Calculated properties

Calculations on MoO₂(acac)2 on Mo(321) bearing 7.8 O per square nanometre (1.67 nm² cell, acac: acetylacetonate) with rev-vdW-DF2 yield a shortest bond from adsorbate O to surface Mo of 2.01 Å, a longest C-C bond length within the adsorbate of 1.50 Å, a longest Mo-O bond length within the adsorbate of 2.09 Å and a longest C-O bond length within the adsorbate of 1.30 Å.